Computed values

C₆H₁₄N₂Te₁₀ (P1̄, no. 2), [100] axis strained by -2.4%, remaining dimensions unchanged; HSE06+D3(BJ); calculated lowest direct bandgap 1.517 eV
V2MoO8 (Cmm2), -1% biaxial strain in the (010) plane; DFT-HSE06; calculated lowest direct bandgap 2.537 eV
C₄H₁₀N₄O₂ (P2₁/c, no. 14); r2SCAN+D3(BJ)-ATM; calculated lowest direct bandgap 4.814 eV
Ba2AlBiO6 (I4/mmm), on the lattice of Sr2AlBiO6; MS2; calculated lowest direct bandgap 0.812 eV
C₁₄H₁₂F₁₂I₂N₂ (P1̄, no. 2), at 4 gigapascals; DFT (LDA); calculated lowest direct bandgap 3.583 eV
C₉H₈BrNO (P1̄, no. 2); HSE06+D3(BJ); calculated lowest direct bandgap 4.124 eV
double perovskite La₂MgGeO₆, under biaxial strain of -2% in the (0001) plane; WC; calculated lowest direct bandgap 4.513 eV
HgCd4S2Te3 (R3m), on the lattice of HgZn4S2Te3; r2SCAN-L (remark: doubtful: the gap is so narrow that the bands may be crossed or inverted); calculated lowest direct bandgap 0.056 eV